Computed values

With PBEsol, we obtain for AuCuIn4 (#97) (remark: without LO-TO splitting) an ω_max(Γ) of 190 1/cm.